the splitting of surface-bound AlH₃(N(CH₃)₃) into surface-bound AlH₃ and N(CH₃)₃ fragments on the (0001) face of ruthenium was studied in RPBE//rev-vdW-DF2 (remark: it probably has a faster way to split), where its activation barrier from the adsorbed reactant equals 1.20 eV and its energy of the transition state relative to the gas-phase reactant equals -1.83 eV.
Within rev-vdW-DF2, the reaction MoCp(CO)2(NO)* → MoCp(CO)2* + NO* on Mo(321) (remark: this method missed its lab check; it probably has a faster way to split; only an estimate, as no saddle converged) is found to have an activation barrier from the adsorbed reactant of 0.59 eV and an energy of the transition state relative to the gas-phase reactant of -5.73 eV.
Within RPBE//rev-vdW-DF2, SiF* → F* + Si* on Ir(111) is found to have an activation barrier from the adsorbed reactant of 2.19 eV.
the reaction AlH(N(CH3)2)2* → AlH(N(CH3)2)* + N(CH3)2* on Al/Sc-terminated Al3Sc(111) was studied in RPBE//rev-vdW-DF2, where its activation barrier from the adsorbed reactant equals 0.81 eV and its energy of the transition state relative to the gas-phase reactant equals -0.12 eV.
Within RPBE//rev-vdW-DF2, C₂H₂* → 2 CH* on Si-precovered Rh(111) (15.9 Si/nm²) (1.01 nm² surface supercell) is found to have an activation barrier from the adsorbed reactant of 0.99 eV, a reverse activation barrier from the separately adsorbed products of 1.48 eV and an energy of the transition state relative to the gas-phase reactant of -0.43 eV.
AlH(acac)(a) → AlH(a) + acac(a) on cobalt(0001) (acac: acetylacetonate) was studied in RPBE//rev-vdW-DF2, where its activation barrier from the adsorbed reactant equals 2.62 eV.
Within r²SCAN+rVV10//rev-vdW-DF2, the reaction Ru(CH3C(O)CC(CH3)O)(acac)* → Ru(acac)* + CH3C(O)CC(CH3)O* on Ru/Si-terminated CsCl-type RuSi(110) (acac: acetylacetonate) (remark: the same calculation in rev-vdW-DF2 missed its lab check; the saddle has no imaginary mode on a rigid slab) is found to have an activation barrier from the adsorbed reactant of 1.11 eV.
Within optB88-vdW//rev-vdW-DF2, the dissociation of adsorbed CH₃NH₂ into adsorbed CH₃ and NH₂ on the Si-terminated (112) surface of tetragonal WSi₂ (remark: the same calculation in rev-vdW-DF2 missed its lab check) is found to have an activation barrier from the adsorbed reactant of 1.53 eV and an energy of the transition state relative to the gas-phase reactant of 0.26 eV.
dissociation of adsorbed PtCl₂(CO) into adsorbed PtCl(CO) and an adsorbed Cl atom on Si-terminated PtSi(011) (axes b < a < c) was studied in r²SCAN+rVV10//rev-vdW-DF2 (remark: the same calculation in rev-vdW-DF2 missed its lab check; the saddle is mainly another motion than the bond's breaking; further bonds break past the saddle), where its activation barrier from the adsorbed reactant equals 0.01 eV.
Within r²SCAN+rVV10//rev-vdW-DF2, the dissociation of adsorbed SiBrN(CH₃)₂ into adsorbed N(CH₃)₂ and SiBr on the Si-terminated (112) surface of tetragonal MoSi₂ (remark: the same calculation in rev-vdW-DF2 missed its lab check) is found to have an activation barrier from the adsorbed reactant of 0.13 eV.
SiCl₃N(CH₃)₂(ads) → N(CH₃)₂(ads) + SiCl₃(ads) on C49-TiSi₂(021) (Si termination, a < c < b) was studied in RPBE//rev-vdW-DF2 (remark: only an estimate, as no saddle converged; the reactant is unbound in this method, so this means little), where its activation barrier from the adsorbed reactant equals 1.86 eV.
Within optB88-vdW//rev-vdW-DF2, *CH₃CCHCCH₂ → *CH₂CCHCCH₂ + *H on theta-CuAl₂(001) (Al-terminated) (remark: the same calculation in rev-vdW-DF2 missed its lab check) is found to have an activation barrier from the adsorbed reactant of 1.03 eV.
Within rev-vdW-DF2, the reaction Al(CH3CH(CH2)CH3)Cl* → Al(CH3CH(CH2)CH3)* + Cl* on Al/Co-terminated CoAl(110) (remark: this method missed its lab check) is found to have an activation barrier from the adsorbed reactant of 0.16 eV.
Within rev-vdW-DF2, the reaction Ni(CH2CHCH2)(Cp)* → Ni(cyclo[CCHCHCHCH])(CH2CHCH2)* + H* on Al/Ni-terminated NiAl(110) precovered with 0.6 Ni(Cp) per nm² (1.64 nm² surface supercell) (remark: this method missed its lab check on clean surfaces' barriers; DFT didn't follow the whole path) is found to have an activation barrier from the adsorbed reactant of 0.75 eV, a reverse activation barrier from the separately adsorbed products of 1.52 eV and an energy of the transition state relative to the gas-phase reactant of 0.04 eV.
the elementary step CHCCHO* + * → CHCCH* + O* on Cu(111) was studied in rev-vdW-DF2 (remark: this method missed its lab check), where its activation barrier from the adsorbed reactant equals 1.73 eV and its energy of the transition state relative to the gas-phase reactant equals -0.04 eV.
Within rev-vdW-DF2, cyclo[C(CHCH₃)CCHCHCH]_ads → cyclo[C(CCH₃)CCHCHCH]_ads + H_ads at the Ni/Si-terminated NiSi(111) surface (remark: this method missed its lab check) is found to have an activation barrier from the adsorbed reactant of 1.15 eV.